DFT results

Compound, System, Theory, Remark, Result
Si, "ruthenium in an interstitial position, charge -1, spin 1/2, about D2d symmetry, nucleus: Si with 4 Si at 2.35 to 2.36 Å, 5.94 Å from the atom with the most spin, mean of 4 alike", r²SCAN on HSE06 geometries, -, net spin on the atom (in its Voronoi cell) -0.002 electrons
bare Ru(0001) surface, "tetrakis(tert-butoxo)hafnium adsorbed on a full inhibitor layer of ethanol (bound by EtOH → C2H5O* + ½ H2; 5.7 per nm²), less one molecule per cell,, 1.57 nm² supercell, gas pressure 10 Pa", transition-state theory on r²SCAN+rVV10, not checked against measurements; with estimated vibrations, "log10 of the equilibrium fractional coverage by the intact molecule, ignoring reactions (250 °C) -9.2"